Calculated properties

Task: estimate the transition-state theory on r2SCAN+rVV10 result for the reaction W-O + H2 → W-H + H-O of one molecule with one W-O bond in a-WO₃ (attack at the W of one WO5 unit, 2.02 Å bond taken as typical, leaving O shared by 2 W with a bridging angle of 170°) (remark: not checked against measurements; a learned potential made the glass; its cells are open ones, with large voids; reducing the cations instead may be far more favourable; rough, as the saddle's unstable mode wasn't resolved; the attacked bond doesn't fully break; no tunnelling or back reaction).
Answer: log10(A/s⁻¹) at 25 °C (ZPE term included in A) 8.7, log10(A/s⁻¹) at 400 °C (ZPE term included in A) 9.1 and log10(A/s⁻¹) at 900 °C (ZPE term included in A) 9.0

Q: What does DD-PBE0 on HSE06 geometries give for Zn incorporated on the Ga sublattice neighboring Fe incorporated on the Ga sublattice in monoclinic Ga₂O₃ (charge 0, spin 2, on the Ga site with 4 O at a mean 1.84 Å and the Ga site with 6 O at a mean 2.00 Å, about C1 symmetry)?
A: The N↑ − N↓ summed over all Fe atoms is 3.63 electrons, the N↑ − N↓ summed over all Ga atoms is 0.03 electrons, the N↑ − N↓ summed over all O atoms is 0.34 electrons and the N↑ − N↓ summed over all Zn atoms is 0.00 electrons.